crystal; case; functional; remark; result
amorphous mixed oxide of indium, gallium and zinc in the atomic proportions 1:3:6; "O atom (bonded to 2 In and 2 Zn; 3.49 Å from the defect) at an O vacancy with one H 2.9 Å away (charge -1; as H on metal; the missing O was bonded to 1 Ga and 3 Zn; the metals nearest to the vacant site are Zn at 1.7 Å, Ga at 1.7 Å, Zn at 1.7 Å, Zn at 2.6 Å and Zn at 2.9 Å)"; HSE06 on r2SCAN geometries; "such values missed their lab check; a learned potential made the glass; metals trap two of the electrons, and in HSE06 such forms are almost never as stable as charge +1"; quadrupole coupling C_Q of ¹⁷O -2.06 MHz
amorphous mixed oxide of indium, gallium and zinc in the atomic proportions 2:1:3; "O atom (bonded to 2 In and 1 Ga; 3.78 Å from the defect) at interstitial H (charge +1; as a hydroxyl; nearest metals In at 2.5 Å, Zn at 2.6 Å, In at 2.6 Å, Zn at 2.7 Å and Zn at 2.8 Å)"; LAK on r2SCAN geometries; "such values missed their lab check; a learned potential made the glass"; quadrupole coupling C_Q of ¹⁷O 4.91 MHz
amorphous In-Ga-Zn oxide (In:Ga:Zn = 3:1:1); "O atom (bonded to 2 In, 1 Ga and 1 Zn; 2.95 Å from the defect) at interstitial H (charge +1; as a hydroxyl; nearest metals Zn at 2.4 Å, In at 2.6 Å, In at 2.7 Å, In at 2.8 Å and In at 3.4 Å)"; HSE06 on r2SCAN geometries; "such values missed their lab check; a learned potential made the glass"; quadrupole coupling C_Q of ¹⁷O 2.79 MHz
amorphous In-Ga-O with In:Ga = 1:5; O atom (bonded to 1 In and 2 Ga at 1.80 to 2.17 Å), non-defective cell, melt-quench realization 4; r2SCAN with semicore states; "such values missed their lab check; a learned potential made the glass"; quadrupole coupling C_Q of ¹⁷O -4.61 MHz
amorphous Ga-Zn oxide (Ga:Zn = 2:1); "O atom (bonded to 2 Ga and 1 Zn; 3.58 Å from the defect) at an O vacancy (charge +2; the missing O was bonded to 2 Ga and 1 Zn; nearest metals Zn at 2.6 Å, Zn at 3.0 Å, Ga at 3.1 Å, Ga at 3.2 Å and Ga at 3.6 Å)"; HSE06 on r2SCAN geometries; "such values missed their lab check; a learned potential made the glass"; quadrupole coupling C_Q of ¹⁷O 5.94 MHz
amorphous In-Ga-Zn oxide (In:Ga:Zn = 10:1:1); O atom (bonded to 4 In at 2.13 to 2.28 Å) (the lower in coupling of 2 such), defect-free, quenched sample 6; LAK on r2SCAN geometries; "such values missed their lab check; a learned potential made the glass"; quadrupole coupling C_Q of ¹⁷O -1.72 MHz
amorphous Ga-Zn-O with Ga:Zn = 5:1; "O atom (bonded to 2 Ga and 1 Zn; 3.43 Å from the defect) at an O vacancy holding one H (charge +1; as H on metal; the missing O was bonded to 3 Ga; nearest metals Ga at 1.8 Å, Ga at 1.8 Å, Ga at 2.0 Å, Zn at 2.9 Å and Ga at 3.0 Å)"; HSE06 on r2SCAN geometries; "such values missed their lab check; a learned potential made the glass"; quadrupole coupling C_Q of ¹⁷O 5.08 MHz
amorphous In-Zn-O with In:Zn = 1:2; "O atom (bonded to 1 In and 3 Zn; 3.01 Å from the defect) at interstitial H (charge -1; as a hydroxyl; nearest metals Zn at 2.5 Å, In at 2.8 Å, Zn at 2.9 Å, Zn at 3.1 Å and In at 3.1 Å)"; LAK on r2SCAN geometries; "such values missed their lab check; a learned potential made the glass; it may ionize in a larger cell; metals trap two of the electrons, and in HSE06 such forms are almost never as stable as charge +1"; quadrupole coupling C_Q of ¹⁷O 2.68 MHz
amorphous mixed oxide of indium, gallium and zinc in the atomic proportions 5:1:6; "O atom (bonded to 4 Zn; 2.62 Å from the defect) at interstitial H (charge -1; as H on metal; nearest metals Zn at 1.7 Å, In at 1.9 Å, Zn at 2.2 Å, Zn at 3.3 Å and Zn at 3.3 Å)"; DFT (r2SCAN); "such values missed their lab check; a learned potential made the glass; usually not the lowest form at this charge"; "quadrupole coupling C_Q of ¹⁷O 0.99 MHz; field-gradient asymmetry η 0.24"
amorphous In-Zn-O with In:Zn = 2:1; O atom (bonded to 3 In and 1 Zn at 2.01 to 2.35 Å), non-defective cell, melt-quench realization 5; r2SCAN with semicore states; "such values missed their lab check; a learned potential made the glass"; quadrupole coupling C_Q of ¹⁷O 2.51 MHz
amorphous In-Ga-Zn oxide (In:Ga:Zn = 1:4:1); "O atom (neighbours Ga at 1.79 Å (which has 4 O), Ga at 1.84 Å (4 O), Ga at 1.93 Å (5 O); 2.23 Å from the defect) at an O vacancy (charge +2; the missing O was bonded to 3 Ga; nearest metals Ga at 2.4 Å, Ga at 2.7 Å, Ga at 2.9 Å, Ga at 3.3 Å and Ga at 3.5 Å)"; HSE06 on r2SCAN geometries; "such values missed their lab check; a learned potential made the glass"; "quadrupole coupling C_Q of ¹⁷O 5.79 MHz; field-gradient asymmetry η 0.36"
amorphous In-Ga-O with In:Ga = 2:1; O atom (bonded to 2 In and 1 Ga at 1.84 to 2.32 Å), non-defective cell, melt-quench realization 5; r2SCAN with semicore states; "such values missed their lab check; a learned potential made the glass"; quadrupole coupling C_Q of ¹⁷O 3.68 MHz
amorphous Ga-Zn-O with Ga:Zn = 1:5; "O atom (neighbours Zn at 1.92 Å (which has 5 O), Zn at 1.94 Å (4 O), Ga at 1.95 Å (4 O), Zn at 2.02 Å (4 O); 3.64 Å from the defect) at interstitial H (charge -1; as H on metal; nearest metals Zn at 1.6 Å, Ga at 1.7 Å, Ga at 3.1 Å, Zn at 3.2 Å and Zn at 3.4 Å)"; LAK on r2SCAN geometries; "such values missed their lab check; a learned potential made the glass; usually not the lowest form at this charge"; "quadrupole coupling C_Q of ¹⁷O 1.58 MHz; field-gradient asymmetry η 0.52"
amorphous In-Ga-Zn oxide (In:Ga:Zn = 1:2:1); O atom (bonded to 2 Ga and 1 Zn at 1.84 to 1.94 Å), defect-free, quenched sample 5; r2SCAN with semicore states; "such values missed their lab check; a learned potential made the glass"; quadrupole coupling C_Q of ¹⁷O 6.09 MHz
amorphous-phase InGaZnO4; "O atom (bonded to 2 In and 1 Zn; 3.61 Å from the defect) at an O vacancy (charge +2; the missing O was bonded to 2 Ga and 1 Zn; nearest metals Zn at 2.1 Å, Ga at 2.4 Å, Zn at 2.9 Å, Ga at 2.9 Å and In at 3.1 Å)"; HSE06 on r2SCAN geometries; "such values missed their lab check; a learned potential made the glass"; quadrupole coupling C_Q of ¹⁷O 4.09 MHz
amorphous In-Ga oxide (In:Ga = 3:1); "O atom (bonded to 3 In and 1 Ga; 3.33 Å from the defect) at interstitial H (charge -1; as a hydroxyl; nearest metals In at 2.6 Å, In at 2.6 Å, In at 2.7 Å, In at 2.7 Å and In at 3.1 Å)"; LAK on r2SCAN geometries; "such values missed their lab check; a learned potential made the glass; metals trap two of the electrons, and in HSE06 such forms are almost never as stable as charge +1; includes a lasting rearrangement of the glass"; quadrupole coupling C_Q of ¹⁷O 1.94 MHz